- α-cristobalite SiO2(101) with 4.9 single silanols per nm², reaction O-SiH2(NHtBu)* + O3 → O-SiH(NHtBu)(OOOH)* (oxidant's insertion; following O-H* + SiH2(NHtBu)2 → O-SiH2(NHtBu)* + tBuNH2; the grafted Si is bonded to one O of the surface), 1.63 nm² cell: RPBE//r²SCAN+rVV10 (remark: not checked against measurements) adsorption energy of the reactant before it reacts (negative values mean binding) 0.12 eV, reaction energy ΔE, separated reactants → product -2.88 eV, best-site reaction energy, separated reactants to product (best of the sites found) -2.77 eV
- Si(100)-2×1 fully terminated by H–Si–Si–H dimers, reaction Si-H* + TaF5 → Si-TaF4* + HF (ligand exchange on a hydrogen-ended surface), 1.18 nm² cell: HSE06-D3(BJ)//r²SCAN+rVV10 with a ωB97M-V cluster correction (remark: not checked against measurements) ΔE_ads of the pre-reaction complex (negative when bound) -0.66 eV, reaction energy from separated reactants to separated products 1.03 eV, energy of the adsorbed products relative to the separated reactants, prior to desorption 0.78 eV, desorption energy E_des of the gaseous product 0.25 eV
- bare (101) surface of anatase TiO₂, reaction TiCl4 → TiCl3* + Cl* (dissociative adsorption), 1.16 nm² cell: RPBE//r²SCAN+rVV10 (remark: not checked against measurements) ΔE_ads of the pre-reaction complex (negative when bound) 0.56 eV, product energy relative to the isolated reactants 0.12 eV
- H/Ge(001)-(2×1), H-covered everywhere but the reaction site, reaction Si2Cl6(g) → SiCl3* + SiCl3* (dissociative adsorption) at the two atoms of one dimer (bare Ge and bare Ge), 2.56 nm² cell: rev-vdW-DF2//r²SCAN+rVV10 (remark: not checked against measurements) adsorption energy of the reactant before it reacts (negative values mean binding) -0.47 eV
- (OH + H)/Si₀.₅Ge₀.₅(100) (one Si–OH and one Ge–H per dimer, alternate sides of the row), etch step (*Ge)2(*GeH)Si(OH) + HBr(g) → (*Ge)2SiBr(OH) + *GeH2 (HBr breaking the Si-Ge dimer bond), at the Si that starts bonded to O at 1.66, Ge at 2.39, Ge at 2.39 and Ge at 2.46 Å, whose 2.46 Å bond breaks, 1.22 nm² cell: rev-vdW-DF2//r²SCAN+rVV10 (remark: not checked against measurements; one random arrangement of the alloy) ΔE_ads prior to reaction (< 0 when bound) -0.45 eV, ΔE (separated reactants → product) -0.95 eV
- α-Al₂O₃(0001) slab with a fluorinated surface holding 10.2 F per nm², ligand transfer F* + GeCl4 → Cl* + GeFCl3, which hands Cl to a top Al atom (originally bonded to 2 O and 2 F), 1.37 nm² cell: RPBE//r²SCAN+rVV10 (remark: not checked against measurements; the starting site has a lower form) ΔE_ads before reaction (negative if bound) 0.55 eV, reaction energy from the separated reactants to the separated products 0.35 eV, ΔE_rxn (separated reactants → adsorbed products, before desorption) 0.77 eV, desorption energy (E_des) of the gas-phase product -0.42 eV
- otherwise H-covered diamond(110), reaction H(g) + NH2* → NH* + H2(g) (abstraction by a radical) at a surface C atom, a neighbouring C bears H, 1.07 nm² cell: HSE06-D3(BJ)//r²SCAN+rVV10 with a ωB97M-V cluster correction (remark: not checked against measurements) adsorption energy of the reactant before it reacts (negative values mean binding) 0.06 eV, reaction energy from separated reactants to separated products -0.33 eV, ΔE_rxn from the separated reactants to the adsorbed products, prior to desorption -0.40 eV, E_des of the gaseous product 0.07 eV
- β-Si₃N₄(0001) facet functionalized with F at 6.0/nm² and NH at 6.0/nm², etch step (*N)2(*NH)SiF + Cl(g) → (*N)2SiClF + *NH• (Cl• breaking the Si-N back bond (to *NH), from the Si side), 1.50 nm² cell: HSE06-D3(BJ)//r²SCAN+rVV10 (remark: not checked against measurements; the gas has taken charge in one state, which semilocal DFT tends to put too low; without the halogen atom's spin-orbit coupling) ΔE_ads before reaction (negative if bound) -0.08 eV
- hydrogen-terminated 4H-SiC(112̄0) surface, reaction SiH4(g) + H* → SiH3* + H2(g) (exchange with a surface group; the molecule's Si atom gives one of its own H atoms to the leaving group, and takes the surface's) at a surface Si atom, 1.07 nm² cell: r²SCAN+rVV10 (remark: not checked against measurements) ΔE_ads of the pre-reaction complex (negative when bound) -0.19 eV, reaction energy from separated reactants to separated products 0.18 eV, energy of the adsorbed products relative to the separated reactants, prior to desorption 0.17 eV, desorption energy E_des of the gaseous product 0.00 eV
- clean GaN(0001)-(2×2) with Ga adatoms, reaction SiH2Cl2(g) → SiH2Cl* + Cl* (dissociative adsorption; SiH2Cl goes to the Ga adatom and Cl to the Ga rest atom) at an adatom and the nearest rest atom (bare Ga and bare Ga), 1.05 nm² cell: r²SCAN+rVV10 (remark: not checked against measurements) adsorption energy of the reactant before it reacts (negative values mean binding) -0.66 eV, best-site reaction energy, separated reactants to product (best of the sites found) -2.20 eV
- pristine In₀.₅Ga₀.₅As(110), etch step CH2F2(g) → CH2F (on 1 As) + F (on 1 Ga) (CH2F2 breaking its C-F bond), 1.46 nm² cell: HSE06-D3(BJ)//r²SCAN+rVV10 (remark: not checked against measurements; the alloy is an ordered stand-in) ΔE_ads prior to reaction (< 0 when bound) -0.36 eV, ΔE (separated reactants → product) -0.92 eV
- unmodified (1̄11) face of monoclinic-phase ZrO₂, etch step *ZrBr + HBr(g) → *ZrBr-Br + H (on 1 O), where Br is shared with Zr (HBr splitting its H-Br bond; once the site has reacted with 1 HBr), 1.33 nm² cell: ωB97M-V//r²SCAN+rVV10 (remark: not checked against measurements) ΔE_ads before reaction (negative if bound) -0.58 eV